MnP-type iron arsenide (Pnma, no. 62), (010) plane strained biaxially by -1.2%; LDA (remark: doubtful); electronic density of states near the Fermi level (within about 0.2 eV) 0.698 states/eV per atom
monoclinic Au7Zn (P2/m, no. 10), ε_[010] = +0.75%, uniaxial; LDA; electronic density of states near the Fermi level (within about 0.2 eV) 0.277 states/eV per atom